DFT results

We ran DD-RSH-CAM on a Na_Si center in zirconium orthosilicate in #141 (remark: this charge state isn't settled) and found that its nearest-neighbour Na–O distance, charge state -3 is 1.97 Å and its off-centre displacement of the Na atom at charge -3 is 0.01 Å.
We ran DD-RSH-CAM on a Na_Al center in yttrium aluminum garnet (Y₃Al₅O₁₂) (at the 16a Wyckoff position with 6 O nearest neighbours, average distance 1.92 Å) and found that its nearest-neighbour Na–O distance, charge state 0 is 2.09 Å, its off-centre displacement of the Na atom at charge 0 is 0.28 Å, its nearest-neighbour Na–O distance, charge state -1 is 2.16 Å and its off-centre displacement of the Na atom at charge -1 is 0.08 Å.